## TiZnGa₂ in P4/mmm, No. 123
HSE03 results
bulk elastic modulus: 112 GPa

## Co₅PdAl₆ in Cmmm, No. 65
LAK results
density of states within about 0.4 eV of the Fermi energy: 0.397 states/eV per atom
spin polarisation in the vicinity of the Fermi level: 25.35 %
highest spin magnetic moment among all atomic sites: 0.883 μB